According to HSE06-D3(BJ)//r²SCAN+rVV10, the reaction O-H* + MoF6 → O-MoF5* + HF on amorphous Ta2O5 with 4.7 OH per nm² (1.27 nm² cell) (remark: not checked against measurements; one patch of a glass that a learned potential made; other bonds change too; the slab has a lower form) has a reaction energy (from the separated reactants to the adsorbed products) of -2.06 eV, a reaction energy (from the separated reactants to the separated products) of -1.62 eV and a desorption energy of the gaseous product of 0.44 eV.
At the rev-vdW-DF2 level, the reaction Ti(N(CH3)2)N* → TiN* + N(CH3)2* on N/Ti-terminated TiN(100) (remark: this method puts whole depositions too far uphill) shows a reaction energy (each species adsorbed separately) of 1.31 eV.
According to rev-vdW-DF2//r²SCAN+rVV10, the reaction [C4H7O2]* + Mo(CO)6 → [C4H7O2]Mo(CO)5* + CO at a full inhibitor layer of butanoic acid (bound by nPrCOOH + OH* → C4H7O2* + H2O; 3.4 per nm²), less one molecule per cell, on amorphous SiO2 with 4.1 OH per nm² (1.45 nm² cell) (remark: not checked against measurements; one patch of a glass that a learned potential made; the slab has a lower form) has a reaction energy (from the separated reactants to the adsorbed products) of 0.48 eV and a reaction energy (from the separated reactants to the separated products) of 0.50 eV.
According to optB88-vdW//rev-vdW-DF2, the reaction MoO2F* → MoO2* + F* on Mo(110) precovered with 16.9 Si per nm² (1.12 nm² cell) (remark: this method puts whole depositions too far uphill; the surface itself rearranges; the layer rearranges into a higher form than its reference, and a lower one may exist; an adsorbed state may be short-lived) has a reaction energy (each species adsorbed separately) of -0.38 eV.
According to optB88-vdW//rev-vdW-DF2, the reaction W(N(CH3)2)* → W* + N(CH3)2* on W(110) (remark: this method puts whole depositions too far uphill) has a reaction energy (each species adsorbed separately) of -0.10 eV.
At the r²SCAN+rVV10//rev-vdW-DF2 level, Ru(C6H6)_ads → Ru_ads + C6H6_ads on ruthenium (0001) (remark: this method puts whole depositions too far uphill) shows a reaction energy (each species adsorbed separately) of -0.50 eV.
According to r²SCAN+rVV10//rev-vdW-DF2, the reaction SiF* → F* + Si* on Si/Ti-terminated C54-TiSi2(131) (axes a < b < c) (remark: not checked against measurements) has a reaction energy (each species adsorbed separately) of -0.81 eV.
According to RPBE//rev-vdW-DF2, the reaction SiH4* + Cl* → SiH3* + HCl* on Si-terminated IrSi(011) (axes b < a < c) (remark: not checked against measurements) has a reaction energy (each species adsorbed separately) of 0.04 eV.
According to rev-vdW-DF2//r²SCAN+rVV10, the reaction N-H* + Hf(OiPr)4 → N-Hf(OiPr)3* + iPrOH (Hf(OiPr)4 = tetraisopropoxohafnium) at a full inhibitor layer of acetylacetone (enol) (bound by Hacac + NH2* → C5H7O2* + NH3; 3.4 per nm²), less one molecule per cell, on amorphous Si3N4 with 4.3×10¹⁴ cm⁻² NH2 and 4.3×10¹⁴ cm⁻² NH (surface cell area 1.16 nm²) (remark: not checked against measurements; its edge-sharing tetrahedra may be unusually reactive; one patch of a glass that a learned potential made; the slab has a lower form) has a reaction energy (from the separated reactants to the separated products) of 1.33 eV.
According to rev-vdW-DF2, the reaction AlCpCl* → AlCl* + (Cp)* on Al-terminated Al3Ta(110) (remark: this method puts whole depositions too far uphill) has a reaction energy (each species adsorbed separately) of 0.52 eV.
At the RPBE//rev-vdW-DF2 level, the reaction Al(CH3CH(CH2)CH3)2(Me-amd)* → Al(CH3CH(CH2)CH3)2* + Me-amd* on Al/Rh-terminated RhAl(110) (Me-amd: N,N'-dimethylacetamidinate) (remark: this method puts whole depositions too far uphill) shows a reaction energy (each species adsorbed separately) of -0.52 eV.
At the rev-vdW-DF2//r²SCAN+rVV10 level, the reaction O-H* + Mo(MeCp)(CO)2(NO) → O-Mo(CO)2(NO)* + MeCpH (Mo(MeCp)(CO)2(NO) = dicarbonyl(methylcyclopentadienyl)(nitrosyl)molybdenum) at a full inhibitor layer of acetylacetone (enol) (bound by Hacac + OH* → C5H7O2* + H2O; 3.6 per nm²) on amorphous Al2O3 with 7.2 OH per nm² (1.11 nm² cell) (remark: not checked against measurements; a surface atom is drawn up, over an unknown barrier; one patch of a glass that a learned potential made; the slab has a lower form) shows a reaction energy (from the separated reactants to the adsorbed products) of 2.03 eV and a reaction energy (from the separated reactants to the separated products) of 1.59 eV.
According to rev-vdW-DF2, SiCl2SiCl3* dissociation to SiCl3* and SiCl2* on the silicon-terminated hexagonal MoSi2(10-11) surface (remark: not checked against measurements) has a reaction energy (each species adsorbed separately) of -0.75 eV.
According to r²SCAN+rVV10, the reaction O-H* + Ru(tmm)(CO)3 → O-Ru(CO)3(tmm·H)* (Ru(tmm)(CO)3 = tricarbonyl(trimethylenemethane)ruthenium) at a full inhibitor layer of 3-hexyne (bound by hexyne + H* → C6H11*; 2.5 per nm²), less one molecule per cell, on amorphous HfO2 with 6.7 OH per nm² (1.19 nm² cell) (remark: not checked against measurements; one patch of a glass that a learned potential made) has a reaction energy (from the separated reactants to the adsorbed products) of -0.23 eV.
According to RPBE//rev-vdW-DF2, the reaction Cu(CH3CH(CH2)CH3)* + H* → Cu* + CH3CH(CH3)CH3* on Al-terminated θ-CuAl2(001) (remark: this method puts whole depositions too far uphill; the surface itself rearranges) has a reaction energy (each species adsorbed separately) of -0.44 eV.
According to r²SCAN+rVV10//rev-vdW-DF2, the reaction Si(CH3)2(N(C(CH3)(NCH(CH3)2))(CH(CH3)2))* → Si(CH3)(N(C(CH3)(NCH(CH3)2))(CH(CH3)2))* + CH3* on Cu(111) (remark: not checked against measurements) has a reaction energy (each species adsorbed separately) of 0.69 eV.